Computed values

RbAlAsH [R3m] by r2SCAN+D4 (remark: doubtful: it includes the strain energy of another functional's geometry) => enthalpy of formation -0.6 eV per atom
AlCa₄CdPt₄ [Pmmm, orthorhombic], m/n superlattice, m = 1, n = 1 by r2SCAN-L (remark: doubtful: it includes the strain energy of another functional's geometry) => enthalpy of formation -0.9 eV per atom